Simulation summary

OFR2 run on Pt2NiPdAu2Ga2 (No. 99) finished: computed electronic band gap = 0.00 eV
r2SCAN run on ε1-Cu3Ge (No. 59), (001) surface plane, slab thickness = 9.0 Å finished: electron work function = 4.62 eV [experiment: Cu3Ge (Pmmn): work function 4.47 eV (epitaxial film on sapphire, average value, Kelvin probe force microscopy)]
r2SCAN+rVV10 run on Y2VO5 (C2/c), Cr substituting for V, 1 in 4 finished: total magnetic moment per cell = 5 μB, max. atomic spin moment m_s = 1.470 μB
PBEsol run on Pt3Pd2Zn4 (P-3m1), (11-20) surface, 6.4 Å film finished: DOS within ~0.2 eV of E_F = 0.360 states/eV per atom
HSE06 run on HfTaNb4N6 (No. 187) finished: DOS within ~0.4 eV of E_F = 0.167 states/eV per atom
LDA run on K2Li2SeTe (No. 99), Bi substituting for Te (Bi_{Te}), 1 in every 4 substituted finished: computed largest E_g near the Fermi energy = 1.376 eV, computed E_LUMO − E_HOMO = 0.000 eV
r2SCAN run on Fe3CoPt2Ni2 (No. 47) finished: DOS within ~0.4 eV of E_F = 0.574 states/eV per atom, spin polarization near E_F = -55.74 %, max. atomic spin moment m_s = 3.208 μB
r2SCAN run on Zr2TiGeO8 (No. 65), (010) surface plane, slab thickness = 10.0 Å finished: ionization potential = 7.02 eV
PBEsol run on HfTe (P-6m2), neutral Te interstitial, 36-atom cell, Te-rich finished: formation enthalpy = 5.31 eV
r2SCAN run on RhAg7 (Fm-3m), Zn substituting for Ag (next to 12 Ag), 3.57% Zn finished: DOS within ~0.4 eV of E_F = 0.384 states/eV per atom
HSE12s run on Y3Cu2Zn4 (No. 12), (001) surface plane, slab thickness = 7.6 Å finished: computed electronic band gap = 0.00 eV
r2SCAN run on BiSO (I4/mmm), (100) surface, 5.9 Å film finished: mean nearest-neighbour distance = 2.165 angstrom, slab thickness d between the centres of the outermost atoms = 3.919 angstrom, minimum distance between any two atoms = 2.056 angstrom